Computed values

Formula & Symmetry & Functional & Calculated band gap [eV] & expt. \\
\hline
β-dirubidium carbonate & Pnma, #62 & HSE06 & 5.05 & - \\
rock salt beryllium telluride & - & HSE06 & 0.00 & BeTe (F-43m): band gap = 2.8 eV (indirect) \\